DFT results

Compound	Symmetry	Functional	Formation energy [eV per atom]
Y4Mg3Ir2	No. 10	DFT-r2SCAN	-0.49
BaCaGa4O8	No. 44	DFT-r2SCAN	-2.45
Sc4S3	Cmmm	DFT-r2SCAN	-1.81
Pt2Bi3Sb	No. 4	r²SCAN+rVV10	-0.33
HgCrTeO6	No. 149	DFT-r2SCAN	-1.27
BaCu3Ga2	No. 63	DFT-r2SCAN	-0.25
α-Ga4GeO8	No. 12	DFT-HSE06	-1.90
Fe2Sc2S5	No. 36	DFT-r2SCAN	-1.28